Simulation summary

Formula & Space group & Method & Shear modulus (VRH average) [GPa] & Young's modulus (Voigt–Reuss–Hill average) [GPa] & Elastic modulus C$_{11}$ [GPa] & Elastic modulus C$_{12}$ [GPa] & Elastic modulus C$_{13}$ [GPa] & Elastic modulus C$_{33}$ [GPa] \\
\hline
rhombohedral CdGaAsSe & #160 & PBEsol & 26.86 & 69.94 & 96.24 & 37.50 & 36.51 & 118.8 \\